## ferroelectric orthorhombic hafnium(IV) oxide, complex of Si replacing Hf and C replacing O, charge +4, at a 4-fold site of O, C1 symmetry, local vibrational mode: the 5th highest of 5
r2SCAN results
remark: may lie within the host's longitudinal optical band
modal KE fraction (O neighbour, 1.68 Å from defect Si): 0.31
fraction of the mode's kinetic energy on an O atom 1.28 Å from the defect's C (larger fraction of 2 such atoms): 0.14
KE(O)/KE(mode) for O at 1.28 Å from defect C (lower ratio of 2 such atoms): 0.12
mode kinetic energy fraction on the defect C: 0.11
modal KE fraction (O neighbour, 1.75 Å from defect Si): 0.10
modal KE fraction (O neighbour, 1.66 Å from defect Si): 0.08

## GaN (gallium mononitride), complex of P replacing N and Be replacing Ga, charge 0, Cs symmetry, local vibrational mode: the 2nd highest of 6, mostly of atoms other than the defect's Be, in a phonon gap
r2SCAN results
fractional contribution to the mode kinetic energy from a P neighbour 2.22 Å away from the Be of the defect: 0.66
mode kinetic energy fraction on the larger contributor of 2 nearby Ga atoms: 0.12
modal KE fraction (nearby Ga, lower value of 2): 0.06
modal KE fraction (N neighbour, 1.74 Å from defect Be): 0.04
modal KE fraction (N neighbour, 1.73 Å from defect Be): 0.02

## wurtzite ZnO [P63mc], Ag on Zn's site next to Al on Zn's site, charge +1, C1 symmetry, local vibrational mode: the 5th highest of 8, in a phonon gap
r2SCAN results
modal KE fraction (O neighbour, 1.75 Å from defect Al): 0.28
kinetic energy distribution (KED) fraction for one oxygen atom in the vicinity of the defect: 0.18
mode kinetic energy fraction on the defect Al: 0.10
modal KE fraction (O neighbour, 1.79 Å from defect Al): 0.09
fraction of the mode's kinetic energy on an O atom 1.80 Å from the defect's Al (larger fraction of 2 such atoms): 0.07
KE(O)/KE(mode) for O at 1.80 Å from defect Al (lower ratio of 2 such atoms): 0.07

## AlAs (aluminium arsenide), complex of Si replacing Al and O replacing As, charge 0, C3v symmetry, local vibrational mode: the 8th highest of 8, 2-fold degenerate, in a phonon gap
r2SCAN results
fractional contribution of a nearby arsenic atom to the kinetic energy of the mode (3rd highest of 3 such contributions): 0.03

## hexagonal lanthanum sesquioxide, complex of Al replacing La and Al replacing La, charge 0, Ci but nearly C2h symmetry, local vibrational mode: the 3rd highest of 7
r2SCAN results
fraction of the mode's kinetic energy on an O atom 1.77 Å from the defect's Al (larger fraction of 2 such atoms): 0.27
KE(O)/KE(mode) for O at 1.77 Å from defect Al (lower ratio of 2 such atoms): 0.26
E$_{kin}$(atom)/E$_{kin}$(mode) for the other of the two Al atoms in the defect: 0.21
kinetic energy distribution (KED) fraction for one of the two Al atoms in the defect: 0.21
angle of the mode eigenvector to the crystallographic c axis at the second of the defect's two aluminum atoms: 80 deg

## 4H-carborundum [P6$_3$mc], complex of a C self-interstitial and a C self-interstitial, 4H polytype, charge +1, Cs symmetry, local vibrational mode: the 4th highest of 4, mostly of atoms other than the defect's C and C, in a phonon gap
r2SCAN results
fraction of the mode's kinetic energy on one C atom 1.43 Å from the defect C atom: 0.40
fractional contribution to the mode kinetic energy from a Si neighbour 1.80 Å away from the C of the defect: 0.09
fraction of the mode's kinetic energy on one C atom 1.39 Å from the defect C atom: 0.09
fractional contribution to the mode kinetic energy from a Si neighbour 1.76 Å away from the C of the defect: 0.07
kinetic energy distribution (KED) fraction for one of the two C atoms in the defect: 0.05
E$_{kin}$(atom)/E$_{kin}$(mode) for the other of the two C atoms in the defect: 0.04